DFT results

Compound; Space group; Method; Elastic tensor component C44 [GPa]
Ru4GeSi3; R3; MACE-MPA-0 (machine-learned potential); 97.06